DFT results

Within DFT-r2SCAN, rhombohedral CdHg2Mn2O5 [No. 160] is found to have a net magnetization of 0.96 μB per atom.
tetragonal CoCu2NPd [No. 123] (-3% (001) biaxial strain) was studied in DFT-PBEsol, where its net magnetization equals 0.30 μB per atom.
Within DFT-PBEsol, PrCoCuB2 [F222] is found to have a net magnetization of 0.49 μB per atom.
Within DFT-r2SCAN, tetragonal CCo2CrGa [No. 123] is found to have a net magnetization of 0.74 μB per atom.
Within DFT-PBEsol, orthorhombic Co2CuPt6W3 [No. 65] is found to have a net magnetization of 0.37 μB per atom.
TiAu5 [Cmmm] (at 10 GPa) was studied in DFT (LDA), where its net magnetization equals 0.06 μB per atom.
Within r2SCAN+D3(BJ), orthorhombic CuGeO3 [No. 51] ((001) in-plane biaxial strain of +1%, no out-of-plane cell relaxation) (remark: not the ground state) is found to have a net magnetization of 0.20 μB per atom.
Within DFT-r2SCAN, SrCuF4 [I4/mcm] is found to have a net magnetization of 0.17 μB per atom.
Within PBEsol+SOC, Ba2CrO4 [I4/mmm] is found to have a net magnetization of 0.29 μB per atom.
Within DFT (LDA), monoclinic C2N2NiSSe [No. 8] (uniaxially strained by +3% along [010]) is found to have a net magnetization of 0.29 μB per atom.
Within DFT-r2SCAN, tetragonal NbSi4V3Y4 [No. 121] (remark: doubtful: two programs disagree under PBEsol) is found to have a net magnetization of 0.26 μB per atom.
Within MS-B86bl, D019 Fe3Ga [P63/mmc] (-0.8% biaxial strain in the (10-10) plane) is found to have a net magnetization of 1.72 μB per atom.